Calculated properties

| Formula | Case | Functional | Remark | Result |
|---|---|---|---|---|
| amorphous InZnO_x (In/Zn = 1/5) | Zn atom (bonded to 4 O at 1.95 to 2.00 Å) (the lower in coupling of 2 such), defect-free, melt-quenched sample 1 | HSE06 on r2SCAN geometries | such values missed their lab check; a learned potential made the glass | quadrupole coupling C_Q of ⁶⁷Zn 6.1 MHz |
| amorphous GaZnO_x (Ga/Zn = 1/2) | Zn atom (bonded to 4 O at 1.88 to 2.24 Å), defect-free, melt-quenched sample 1 | LAK on r2SCAN geometries | such values missed their lab check; a learned potential made the glass | quadrupole coupling C_Q of ⁶⁷Zn 32.0 MHz |
| InGaZnO₄ quenched into the amorphous state at 3 K ps⁻¹ | Zn atom (bonded to 4 O; 2.80 Å from the defect) at an O vacancy holding two H (charge +2; as one H on metal and a hydroxyl; the missing O was bonded to 2 In and 1 Ga; nearest metals Ga at 1.9 Å, In at 2.0 Å, In at 2.3 Å, Ga at 3.3 Å and Zn at 3.6 Å) | DFT (r2SCAN) | such values missed their lab check; a learned potential made the glass | quadrupole coupling C_Q of ⁶⁷Zn 25.1 MHz; field-gradient asymmetry η 0.65 |
| amorphous In-Ga-Zn-O (In:Ga:Zn = 5:1:3) | Zn atom (bonded to 4 O at 1.91 to 2.20 Å), defect-free, melt-quenched sample 1 | DFT (r2SCAN) | such values missed their lab check; a learned potential made the glass | quadrupole coupling C_Q of ⁶⁷Zn 32.7 MHz; field-gradient asymmetry η 0.68 |
| amorphous In-Zn oxide (In:Zn = 2:1) | Zn atom (bonded to 4 O; 2.98 Å from the defect) at an O vacancy holding two H (charge +2; as one H on metal and a hydroxyl; the missing O was bonded to 4 In; nearest metals In at 2.1 Å, In at 2.2 Å, In at 2.7 Å, In at 3.1 Å and In at 3.5 Å) | LAK on r2SCAN geometries | such values missed their lab check; a learned potential made the glass | quadrupole coupling C_Q of ⁶⁷Zn 21.8 MHz |
| amorphous GaZnO_x (Ga/Zn = 1/5) | Zn atom (bonded to 4 O; 2.55 Å from the defect) at an O vacancy holding two H (charge +2; as one H on metal and a hydroxyl; the missing O was bonded to 2 Ga and 1 Zn; nearest metals Ga at 1.4 Å, Zn at 1.9 Å, Ga at 2.3 Å, Zn at 3.6 Å and Zn at 3.6 Å) | DFT (r2SCAN) | such values missed their lab check; a learned potential made the glass; includes a lasting rearrangement of the glass | quadrupole coupling C_Q of ⁶⁷Zn 23.0 MHz; field-gradient asymmetry η 0.28 |
| amorphous In-Ga-Zn-O (In:Ga:Zn = 4:1:1) | Zn atom (bonded to 4 O at 1.93 to 2.11 Å), defect-free, melt-quenched sample 4 | HSE06 on r2SCAN geometries | such values missed their lab check; a learned potential made the glass | quadrupole coupling C_Q of ⁶⁷Zn -21.0 MHz |
| amorphous In-Ga-Zn oxide (In:Ga:Zn = 1:1:2) | Zn atom (bonded to 4 O at 1.92 to 2.09 Å), defect-free, quenched sample 4 | DFT (r2SCAN) | such values missed their lab check; a learned potential made the glass | quadrupole coupling C_Q of ⁶⁷Zn 32.1 MHz; field-gradient asymmetry η 0.70 |
| amorphous In-Ga-Zn-O (In:Ga:Zn = 1:3:2) | Zn atom (neighbours O at 1.91, 1.95 and 2.10 Å; H at 1.61 Å; nearest metal Ga at 2.99 Å; 1.61 Å from the defect) at interstitial H (charge -1; as H on metal; nearest metals Zn at 1.6 Å, In at 2.1 Å, Ga at 2.4 Å, Ga at 3.1 Å and Ga at 3.2 Å) | LAK on r2SCAN geometries | such values missed their lab check; a learned potential made the glass; usually not the lowest form at this charge; includes a lasting rearrangement of the glass | quadrupole coupling C_Q of ⁶⁷Zn -23.3 MHz; field-gradient asymmetry η 0.65 |
| amorphous In-Ga-Zn-O (In:Ga:Zn = 10:1:1) | Zn atom (bonded to 4 O; 2.76 Å from the defect) at an O vacancy holding two H (charge +2; as one H on metal and a hydroxyl; the missing O was bonded to 2 In, 1 Ga and 1 Zn; nearest metals In at 2.1 Å, Zn at 2.2 Å, In at 2.2 Å, Ga at 2.4 Å and Ga at 3.7 Å) | DFT (r2SCAN) | such values missed their lab check; a learned potential made the glass | quadrupole coupling C_Q of ⁶⁷Zn 28.1 MHz; field-gradient asymmetry η 0.47 |
| amorphous In-Zn oxide (In:Zn = 1:1) | Zn atom (bonded to 4 O and 1 H; to 5 O without the defect; 1.82 Å from the defect) at an O vacancy holding one H (charge +1; as H on metal; the missing O was bonded to 1 In and 3 Zn; nearest metals Zn at 1.9 Å, Zn at 2.0 Å, Zn at 2.2 Å, In at 2.4 Å and Zn at 3.0 Å) | HSE06 on r2SCAN geometries | such values missed their lab check; a learned potential made the glass | quadrupole coupling C_Q of ⁶⁷Zn 12.1 MHz |
| amorphous In-Zn oxide (In:Zn = 1:3) | Zn atom (bonded to 4 O; 3.19 Å from the defect) at interstitial H (charge -1; as H on metal; nearest metals Zn at 1.7 Å, Zn at 1.7 Å, Zn at 2.6 Å, In at 3.0 Å and Zn at 3.1 Å) | LAK on r2SCAN geometries | such values missed their lab check; a learned potential made the glass; usually not the lowest form at this charge; includes a lasting rearrangement of the glass | quadrupole coupling C_Q of ⁶⁷Zn -15.5 MHz |
| amorphous In-Ga-Zn-O (In:Ga:Zn = 2:2:1) | Zn atom (bonded to 4 O at 1.91 to 2.05 Å), defect-free, melt-quenched sample 4 | HSE06 on r2SCAN geometries | such values missed their lab check; a learned potential made the glass | quadrupole coupling C_Q of ⁶⁷Zn -18.4 MHz |
| amorphous In-Ga-Zn oxide (In:Ga:Zn = 2:1:3) | Zn atom (bonded to 4 O; 2.99 Å from the defect) at interstitial H (charge +1; as a hydroxyl; nearest metals Zn at 2.3 Å, In at 2.3 Å, Zn at 2.4 Å, Ga at 2.7 Å and Zn at 3.0 Å) | DFT (r2SCAN) | such values missed their lab check; a learned potential made the glass | quadrupole coupling C_Q of ⁶⁷Zn 17.6 MHz; field-gradient asymmetry η 0.31 |
| amorphous GaZnO_x (Ga/Zn = 1/1) | Zn atom (bonded to 4 O; 2.67 Å from the defect) at interstitial H (charge -1; as a hydroxyl; nearest metals Ga at 2.4 Å, Zn at 2.4 Å, Zn at 2.7 Å, Zn at 3.1 Å and Zn at 3.2 Å) | LAK on r2SCAN geometries | such values missed their lab check; a learned potential made the glass; metals trap two of the electrons, and in HSE06 such forms are almost never as stable as charge +1; includes a lasting rearrangement of the glass | quadrupole coupling C_Q of ⁶⁷Zn -23.7 MHz |
| amorphous In-Ga-Zn-O (In:Ga:Zn = 1:2:1) | Zn atom (bonded to 4 O; 2.88 Å from the defect) at interstitial H (charge -1; as a hydroxyl; nearest metals Zn at 2.3 Å, Ga at 2.4 Å, Zn at 2.9 Å, In at 2.9 Å and Ga at 3.0 Å) | LAK on r2SCAN geometries | such values missed their lab check; a learned potential made the glass; metals trap two of the electrons, and in HSE06 such forms are almost never as stable as charge +1; includes a lasting rearrangement of the glass | quadrupole coupling C_Q of ⁶⁷Zn 25.7 MHz |